- Ti2N in P42/mnm, dissolved Cd, rich limits set by the pure elements or spontaneous vacancies, ignoring other compounds: RPBE on r²SCAN geometries (remark: the same calculation in r2SCAN missed its lab check; this route is in doubt) Ti-rich equilibrium activation enthalpy of diffusion via V_Ti, with its most stable site as the zero of energy 4.72 eV, N-rich equilibrium activation enthalpy of diffusion via V_Ti, with its most stable site as the zero of energy 2.95 eV
- Ti5Si3 in P63/mcm, dissolved Mg, rich limits set by the pure elements or spontaneous vacancies, ignoring other compounds: PBEsol on r²SCAN geometries (remark: the same calculation in r2SCAN missed its lab check; this route is in doubt) Ti-rich equilibrium activation enthalpy of diffusion via V_Ti, with its most stable site as the zero of energy 5.65 eV, Si-rich equilibrium activation enthalpy of diffusion via V_Ti, with its most stable site as the zero of energy 4.31 eV
- TiB$_{2}$ in P6/mmm, hexagonal, V dissolved, element-rich limits at μ$_{i}$ = μ$_{i}$(pure element) or where a vacancy formation energy reaches zero, other compounds neglected: PBEsol on r²SCAN geometries (remark: the same calculation in r2SCAN missed its lab check; may not be converged with the cell's size; this route is in doubt) Ti-rich equilibrium activation enthalpy of diffusion via V_Ti, with its most stable site as the zero of energy 11.72 eV, B-rich equilibrium activation enthalpy of diffusion via V_Ti, with its most stable site as the zero of energy 8.33 eV
- RuTi in Pm$\bar{3}$m, cubic, Au dissolved, element-rich limits at μ$_{i}$ = μ$_{i}$(pure element) or where a vacancy formation energy reaches zero, other compounds neglected: PBEsol on r²SCAN geometries (remark: the same calculation in r2SCAN missed its lab check; may not be converged with the cell's size; this route is in doubt) Ru-rich equilibrium activation enthalpy of diffusion via V_Ti, with its most stable site as the zero of energy 5.22 eV, Ti-rich equilibrium activation enthalpy of diffusion via V_Ti, with its most stable site as the zero of energy 8.97 eV